Simulation summary

GaAs(110) + 8.9 F/nm² (adsorbed on the bare surface), reaction 1/2 F2(g) → F(surface), A = 1.35 nm² per surface cell | HSE06//r²SCAN+rVV10 (remark: r2SCAN+rVV10 missed its lab check on metals; a rebuilt layer, which a real surface needn't reach) | mean energy of reaction for building up this coverage from zero -3.36 eV | mean energy change of the reaction on going from 5.9 nm⁻² to this coverage -3.18 eV
the aqueous cleavage of the Si-O bond of Si(OH)3-OH by water (helped by F⁻), 3 further explicit waters, etchant at 1 mol/L, associative path | ωB97M-V/C-PCM//B3LYP-D4 (remark: this method missed its lab check) | ΔG of the reactant complex vs. separated reactants (25 °C) 0.1 kJ mol⁻¹ | Gibbs free energy of the first transition state (Si-O bond formation and 2 H transfers) relative to the separated reactants at 25 °C 81.1 kJ mol⁻¹ | free energy of intermediate 1 (adduct) at 25 °C with respect to the separated reactants 55.5 kJ mol⁻¹ | ΔG(TS2, 2 H transfers) vs. separated reactants at 25 °C 71.2 kJ mol⁻¹ | second-intermediate free energy referenced to the free reactants (adduct, 25 °C) 55.5 kJ mol⁻¹ | ΔG(TS3, Si–O cleavage) vs. separated reactants at 25 °C 58.7 kJ mol⁻¹
amorphous In-Zn oxide (In:Zn = 1:5), O atom (bonded to 2 In and 2 Zn; 3.91 Å from the defect) at an O vacancy (charge +2; the missing O was bonded to 4 Zn; nearest metals Zn at 2.0 Å, Zn at 2.1 Å, Zn at 2.3 Å, Zn at 2.5 Å and Zn at 3.3 Å) | DFT (r2SCAN) (remark: such values missed their lab check; a learned potential made the glass; includes a lasting rearrangement of the glass) | nuclear quadrupole coupling constant C_Q of ¹⁷O 2.61 MHz | electric-field-gradient (EFG) asymmetry η 0.52
HfO₂ (polar orthorhombic Pca2₁) doped with Mg on 6.25% of the cation sublattice and charge-balanced by vacancies on 3.12% of O sites, film orientation (111), +2% biaxial strain, single quasi-random Hf₃₀Mg₂O₆₂ supercell, lowest unconstrained path located for switching 32 formula units | r²SCAN+rVV10 (remark: not checked against measurements) | polarization switching barrier 23.7 meV per formula unit
inward diffusion of O at the Ru(10-11) surface, the most weakly bound atom of an adsorbed layer of 15.1 O atoms/nm² (10 per cell), with the others left on the surface, from its most stable site up to 2.15 Å deep to that 2.15 to 4.3 Å deep | r²SCAN+rVV10 on rescaled rev-vdW-DF2 geometries (remark: not checked against measurements) | overall energy barrier without zero-point correction 2.43 eV
InGaZnO₄ in non-crystalline form, reaction In-O + NH3 → In-NH2 + H-O of one molecule with one In-O bond, single 2.12 Å bond chosen for low ETS, 6 O around the attacked In, 1 Zn and 2 In around the leaving O, whose other bonds make 116° and 138° with this one | r²SCAN on r²SCAN+rVV10 geometries (remark: the same calculation in r2SCAN+rVV10 missed its lab check on reaction energies; a learned potential made the glass; other bonds change too; the search is unsure in glasses with a metal) | energy of the product minus that of the free molecule plus the empty glass 0.72 eV
O-site N near the a-Al₂O₃/a-InGaZn₄O₇ interface, within a-Al₂O₃, 5.2 Å beyond interface 1, first shell of 3 Al | hybrid DFT (HSE06) (remark: one site in one model; a metastable level; this method missed its lab check) | (+1/0) charge transition level above the VBM of amorphous InGaZn₄O₇ 2.12 eV | thermodynamic transition level (+1/0), energy below the conduction band minimum of amorphous InGaZn₄O₇ 0.36 eV | (+1/0) charge transition level above the VBM of amorphous Al₂O₃ 2.26 eV | thermodynamic transition level (+1/0), energy below the conduction band minimum of amorphous Al₂O₃ 3.17 eV | (0/-1) charge transition level above the VBM of amorphous InGaZn₄O₇ 2.04 eV | thermodynamic transition level (0/-1), energy below the conduction band minimum of amorphous InGaZn₄O₇ 0.44 eV
the gas-phase oxidative addition Ru(CO)4 + HF → RuHF(CO)4 | ωB97M-V//ωB97X-D3(BJ) (remark: this method missed its lab check on activation energies) | ΔH‡ (298 K, singlet path, vs. separated reactants) 55.9 kJ mol⁻¹
GaAlSb₂ in P4̄m2, No. 115, Al-site Ru (RuAl), alloy with an ordered atomic arrangement | r²SCAN+rVV10 with HSE06 band edges | max. stable charge state q 1 e | lowest stable charge state -1 e
CHC(O)O(ads) → CC(O)O(ads) + H(ads) on the Ir(100) surface | rev-vdW-DF2 (remark: this method missed its lab check) | activation barrier relative to the adsorbed reactant 1.05 eV
SiH₃SiH₂ on Mo₃Si(110) with Si termination and an I precoverage of 5.9 per nm², lateral cell area: 1.35 nm² | rev-vdW-DF2 (remark: this method missed its lab check on clean surfaces) | formation energy with SiH₄(g) and H₂(g) as reference states 0.00 eV
a single Co adatom at a B step (with a triangular microfacet) of Ag(111) | transition-state theory on r²SCAN+rVV10 (remark: this method missed its lab check on barriers; the prefactor is assumed, and may be tenfold off) | push-out rate per path for descending the step at 25 °C 7.2e+10 s⁻¹
4H-SiC (P63mc) with Mg on 2.78% of the C sites (1.3×10²¹ cm⁻³), periodic array of neutral dopants, site beside 4 Si (quasi-cubic), at the undoped r2SCAN lattice, site symmetry 1, no spin-orbit coupling | TASK on r²SCAN geometries (remark: not checked against measurements; another form is close in energy, and other methods may prefer it) | dopant-induced energy shift of the lowest-lying state split from the valence-band edge -0.150 eV | spectral weight w of the lowest-lying state split from the VB edge 42 % | change in energy with doping of the next-to-lowest level arising from valence band edge splitting -0.109 eV | Bloch spectral weight of the second level of the split VBM in order of increasing energy 43 %
inward migration of fluorine at the aluminum-terminated θ-CuAl₂(001) surface, F areal density 1.4 nm⁻², initial state: most stable surface site, final state: most stable subsurface site no deeper than 2.15 Å | r²SCAN+rVV10 + harmonic transition-state theory on rescaled rev-vdW-DF2 geometries and vibrations (remark: not checked against measurements; not fully relaxed) | log₁₀(k/s⁻¹) at 200 °C -12.6 | log₁₀(k/s⁻¹) at 300 °C -8.2 | log₁₀(k/s⁻¹) at 400 °C -5.2
Si₀.₅Ge₀.₅(100)-2×1:H (one per dimer atom) after H→Cl exchange at 6.5 per nm², recoil ejection of GeCl from the surface, 7.902 eV of recoil energy imparted along the outward normal to the entire GeCl moiety, attached via 3 Ge–Si bonds with its Ge lying 2.09 Å beneath the topmost atom, 1.22 nm² simulation cell, 0 K, single run | r²SCAN molecular dynamics | maximum restoring force on GeCl 4.10 eV/Å | GeCl displacement along the outward normal at peak force 1.13 angstrom | angle of departure from the surface normal as the recoiling GeCl comes clear 36 degrees | in-plane COM kinetic energy of the outgoing GeCl as it escapes the surface 0.19 eV | rovibrational kinetic energy of GeCl as it clears the surface 0.16 eV | Ek(slab) when the GeCl gets clear of the surface 1.15 eV
amorphous As2Se3, one He atom, at one cell's bottleneck, centred 2.47 Å from the nearest atom of the undisturbed glass, closest contact He to As 2.77 Å | r²SCAN+rVV10 (remark: not checked against measurements; a learned potential made the glass) | permeation barrier (highest point on the lowest-barrier path through the glass, relative to the free gas) 0.33 eV | energy barrier for diffusion along the easiest path through the glass (highest point minus lowest-energy site) 0.34 eV | ZPVE contribution to the permeation energy barrier 0.04 eV
a-InGaZnO (In:Ga:Zn = 1:3:2), O atom (of a hydroxyl; neighbours Ga at 1.83 Å (which has 4 O), Zn at 1.92 Å (4 O); H at 0.981 Å; 0.98 Å from the defect) at interstitial H (charge +1; as a hydroxyl; nearest metals Ga at 2.4 Å, Zn at 2.6 Å, Ga at 2.7 Å, Ga at 2.9 Å and Zn at 3.0 Å) | HSE06 on r²SCAN geometries (remark: such values missed their lab check; a learned potential made the glass) | nuclear quadrupole coupling constant C_Q of ¹⁷O 7.02 MHz | electric-field-gradient (EFG) asymmetry η 0.77
4H-SiC, Si-site Mg complexed with a Si-on-C antisite (MgSi–SiC), on the quasi-cubic site of C and the quasi-cubic site of Si, net spin 1 μB at charge -1 and 0 μB at charge -2 | DFT (r2SCAN) (remark: the pair isn't bound at some charges; such barriers missed their lab check, and real ones can be far lower) | classical thermal barrier for electron capture from the 1D configuration-coordinate model, starting charge state -1 0.07 eV | Marcus barrier for electron capture in charge state -1 0.07 eV | Marcus hole-capture barrier, q = -2 2.43 eV
Mg3CdTe4 in P-43m, Ir on Mg's site, an ordered alloy | DD-RSH-CAM | max. stable charge state q 2 e | lowest stable charge state -1 e
wurtzite ZnO in P63mc, Li on Zn's site next to Na on Zn's site, in its lowest form at each charge | hybrid DFT (HSE06) (remark: the pair may not be bound; not checked against measurements) | triply degenerate eigenvalue of the elastic dipole tensor (q = -2, EF = Ev, > 0 for dilatation of the crystal) 2.1 eV
amorphous HfO₂ with 6.7 OH per nm², recoil ejection of Hf from the surface, kick along the outward normal to the Hf atom, which has 7 Hf-O bonds to the surface and lies 4.27 Å below the highest atom, 1.19 nm² cell at 0 K, one trajectory after a recoil of 27.55 eV, the departing fragment being the kicked atoms with any ligands that hung on them, less any that have broken away | r²SCAN molecular dynamics (remark: a learned potential made the glass) | rise of the departing fragment at 79.3 fs 3.53 angstrom | rise of the departing fragment at 97.3 fs 4.03 angstrom | rise of the departing fragment at 119.8 fs 4.51 angstrom | rise of the departing fragment at 145.3 fs 5.00 angstrom | rise of the departing fragment at 172.3 fs 5.52 angstrom | rise of the departing fragment at 196.3 fs 6.01 angstrom
HfZrO4 in Pc, C on O's site next to Ga on Hf's site, an ordered alloy, in its lowest form at each charge | DFT (r2SCAN) (remark: not checked against measurements) | lowest eigenvalue of the elastic dipole tensor in charge state +3, with the Fermi level at the VBM (positive for lattice expansion) 0.7 eV | intermediate principal value of the force dipole tensor (elastic dipole, positive for dilation of the crystal) in the +3 charge state, EF at the valence band top 6.6 eV | largest eigenvalue of the defect force-dipole tensor at charge +3, with the Fermi level at the valence band edge (positive when the defect expands the lattice) 22.8 eV
monolayer PtSSe on monolayer PtS₂, Se-Pt-S from the bottom, in AbC CbA stacking, bottom-up stacking notation, uppercase anions, strained into a commensurate 1×1 cell | HSE06-D3(BJ) on r²SCAN+rVV10 geometries (remark: not checked against measurements) | potential step (top vacuum minus bottom vacuum) -749.9 mV
periclase (MgO), Mg-site Ni (NiMg), charge +2, atom: Mg with 6 O at 2.04 to 2.35 Å, 4.3 Å from the defect | DFT (r2SCAN) | ground-state partial charge on magnesium from Bader analysis 1.67 e | defect-induced change in the Bader charge on magnesium 0.00 e
cubic Y2O3 in Ia-3, vacancy of Y, on the Y site with 6 O neighbours at a mean 2.28 Å, net spin 1 μB at charge 0 and 0 μB at charge -1 | HISS (remark: one charge is never the lowest (negative U); the host also self-traps holes; such values missed their lab check) | FWHM at 0 K of the luminescence from hole capture by a centre of charge -1 0.61 eV
Cu substituting for Ni at the coincidence interface of NiAl(110) with Si-terminated 3C-SiC(111), one solute atom per 1.16 nm², matched at 10:14 surface cells, rotated by 10.9°, SiC strained by 1.4% and -0.6% | DFT (r2SCAN) (remark: not checked against measurements; an idealized interface, with no sites tried inside the SiC) | E_seg^FS, substitutional solute from bulk NiAl to the NiAl fracture surface (negative = bound) -0.37 eV
amorphous In-Ga-Zn oxide (In:Ga:Zn = 5:1:6), O atom (bonded to 1 In and 2 Zn; 2.66 Å from the defect) at interstitial H (charge -1; as H on metal; nearest metals Zn at 1.7 Å, In at 1.9 Å, Zn at 2.2 Å, Zn at 3.3 Å and In at 3.5 Å) | LAK on r²SCAN geometries (remark: such values missed their lab check; a learned potential made the glass; usually not the lowest form at this charge) | nuclear quadrupole coupling constant C_Q of ¹⁷O 2.77 MHz
CoSi2 in Fm-3m, Be on Si's site, rich limits set by the pure elements or spontaneous vacancies, ignoring other compounds | DFT (r2SCAN) (remark: not checked against measurements) | dissolution energy of Be from bulk Be (Co-rich) 0.54 eV | dissolution energy of Be from bulk Be (Si-rich) 1.16 eV
the reaction Mo(NH3)(PF3)4* → Mo(NH3)(PF3)3* + PF3* on Mo/N-terminated β-Mo2N(001) | rev-vdW-DF2 (remark: this method missed its lab check; only an estimate, as no saddle converged) | activation barrier relative to the adsorbed reactant 0.28 eV
OH-terminated α-cristobalite SiO₂(101) with 4.9 single Si-OH groups per nm², band of the rock of CH3 bonded to C (the lower in wavenumber of 2 such; 4 modes per cell) at the reacting site after the step O-H* + Ru(EtCp)(dmpd) → O-Ru(dmpd)* + EtCpH (dmpd = 2,4-dimethylpentadienyl), A_cell = 1.6 nm² | r²SCAN+rVV10 (remark: such values missed their lab check in r2SCAN+rVV10; the product may have lower forms) | intensity-weighted mean harmonic frequency 1040 cm^-1 | harmonic frequency with H replaced by D 851 cm^-1
reactant complex of the gas-phase ligand exchange PtH2(MeCp)(CH3) + AlH3 → PtH3(MeCp) + AlH2(CH3), singlet state | PW6B95-D3(BJ)//ωB97X-D3(BJ) (remark: not checked against measurements) | H(298 K) − ΣH(free reactants, 298 K) -63.8 kJ mol⁻¹
a-InGaZnO (In:Ga:Zn = 2:1:3), Zn atom (bonded to 4 O; to 5 O without the defect; 3.99 Å from the defect) at an O vacancy holding two H (charge +2; as one H on metal and a hydroxyl; the missing O was bonded to 1 Ga and 3 Zn; nearest metals Zn at 1.9 Å, Zn at 2.0 Å, Zn at 2.3 Å, Ga at 3.1 Å and Zn at 3.4 Å) | DFT (r2SCAN) (remark: such values missed their lab check; a learned potential made the glass) | electric quadrupole interaction constant C_Q(⁶⁷Zn) 39.4 MHz | electric-field-gradient (EFG) asymmetry η 0.46